formula  space group  case  functional  remark  result
Sn3Si5  P3m1  Al substituting for Si (site 4 of 5), 5% Al  r2SCAN  -  DOS within ~0.4 eV of E_F 0.108 states/eV per atom
MgZn2S2Se  Imm2  -  rev-vdW-DF2  -  calculated lowest direct band-gap energy E_dir 1.951 eV
Hf2N  P-3m1  -  optB86b-vdW  doubtful: it includes the strain energy of another functional's geometry  formation energy -1.39 eV per atom
Mg2CdZnO4  Pm  neutral Mg-on-Cd antisite (site 2 of 2), 32-atom cell, from the pure elements  HSE06  doubtful: it includes the strain energy of another functional's geometry  ΔE_f -3.55 eV
MgFeIr2(110)  Fm-3m  t_film = 4.3 Å  PBEsol+SOC  -  surface energy per unit area 1.77 J m⁻²
Ga3AlP4  I-42m  P-site Sn (Sn_P), site fraction 1/16  r2SCAN  -  cell parameter a 5.476 Å; lattice parameter c 11.10 Å; mean dopant–neighbour distance over the 4 closest atoms 2.574 Å; volume change per atom 2.274 %
BaCuSi(100)  P4/nmm  t_film = 10.4 Å  HSE12+SOC  doubtful: it includes the strain energy of another functional's geometry  surface energy per unit area 0.68 J m⁻²
TaNb2MoCo8  P-4m2  Nb-site vanadium, site fraction 1/4  r2SCAN  doubtful: the cells may be in different spin or electronic states, so their differences needn't come from the stated change  DOS within ~0.4 eV of E_F 1.037 states/eV per atom; total magnetic moment per cell 28.28 μB
Pt6Ni2Al  -  (001) slab, ≈8-Å-thick layer with the outermost Pt substituted by Rh, indices in the ordered crystal's lattice basis  HSE06  -  vacuum work function 4.66 eV
MgCo3Al2(110)  P4/mmm  t_film = 6.1 Å  LDA  doubtful: it includes the strain energy of another functional's geometry  surface energy per unit area 2.55 J m⁻²
Ag3Cu2  R-3m  Ag-site Mg (Mg_Ag) (next to 12 Ag), site fraction 1/21  PBEsol  -  DOS within ~0.4 eV of E_F 0.295 states/eV per atom
SrHg2InBi  C2/m  -  PET-OMAD-S (machine-learned potential)  -  formation energy -0.38 eV per atom
MgAgZn2  I-4m2  neutral Ag-on-Mg antisite, 32-atom cell, from the pure elements  PBEsol  -  ΔE_f 0.17 eV
ScPtAgIn  F-43m  (110) surface, 4.7 Å film  r2SCAN+SOC  -  vacuum work function 4.19 eV
Zr4SeS3  I4mm  -  MACE-MPA-0 (machine-learned potential)  -  v_t (polycrystal) 2.926 km s⁻¹; elastic-constant Debye temperature T_D 363.2 K
TiTa2Nb2(100)  C2/m  t_film = 13.4 Å  HSE06  -  DOS within ~0.2 eV of E_F 0.950 states/eV per atom